First-principles data

Mn5Fe2S8 (Cm) was studied in r²SCAN, where its calculated VBM–CBM gap equals 0.96 eV.
HgB3H2 (Fmmm) was studied in r²SCAN+rVV10, where its calculated VBM–CBM gap equals 0.00 eV.
Within r²SCAN+U, CuB2O4 (I-4) is found to have a maximum local magnetic moment of 0.73 μB, a magnetization of 0.00 T and an energetic preference for ferromagnetism over the lowest-lying alternative ordering of -1 meV per magnetic atom.
Within r²SCAN, Ti3Nb2Mn5 (Cm) is found to have an average volume per atom of 14.9 Å³ per atom.
Y4FeAs4O (Cm) was studied in r²SCAN+rVV10, where its maximum local magnetic moment equals 3.14 μB, its magnetization equals 0.00 T, its Fermi-level spin polarization magnitude equals 3 % and its energetic preference for ferromagnetism over the lowest-lying alternative ordering equals -135 meV per magnetic atom.
Within r²SCAN, LuSbO4 (Pnnm) (non-spin-polarized) is found to have an average volume per atom of 13.4 Å³ per atom.
Bi2Fe2O5 (P-3) was studied in r²SCAN+U+rVV10, where its average volume per atom equals 13.6 Å³ per atom.
BiInWSe5 (P1) was studied in r²SCAN+rVV10, where its magnetic moment per atom equals 0.00 Bohr magnetons per atom.
Within PBEsol, a (21-30)-oriented surface of Nd3Tb3CrSbTe (P-6) is found to have a surface energy per unit area of 0.95 J m-2.
Within GW (G0W0@HSE06), CdBr2Cl3 (P-1) (start: HSE06) is found to have a calculated VBM–CBM gap of 4.44 eV.
Within r²SCAN+U, MgFe2Al2HfV2O12 (P1) is found to have a crystal density of 5.46 g/cm3 and an energy above the convex hull of competing phases of 65 meV atom⁻¹.
Within r²SCAN+rVV10, a (132)-oriented surface of Sc3Co4Pd2In2Sn (Immm) is found to have a vacuum work function of 4.18 eV.